Simulation summary

Cr5Nb (Cmmm, orthorhombic) was studied in PBEsol (remark: without LO-TO splitting), where its maximum zone-center phonon frequency (no LO-TO splitting) equals 339 cm⁻¹.